crystal  space group  case  theory  heat of formation [eV atom⁻¹]  measured
MgS  No. 99  treated as non-magnetic  DFT (r2SCAN)  -1.64  MgS (rock salt, Fm-3m): formation enthalpy -346 kJ/mol